Calculated properties

KBeP in Pnma
functional: r²SCAN
bulk modulus B: 30 GPa

C26H16F8P2 in P-1
functional: HSE06
computed E_gap: 4.05 eV

Cu3B2P2O9(HPO4)(OH)2 in Cc
functional: r²SCAN
minimum H–O interatomic distance: 0.97 angstrom
minimum B–O interatomic distance: 1.44 angstrom
minimum P–O interatomic distance: 1.51 angstrom
minimum Cu–O interatomic distance: 1.89 angstrom

Nb4SnGeB2 in P-6m2
functional: r²SCAN
electric field gradient V_zz at B: -0.09 ×10²¹ V/m²
η of the EFG at B: 0.00
magnitude of C_Q(B): 0.093 MHz
maximum boron nuclear quadrupole resonance (NQR) frequency: 0.046 MHz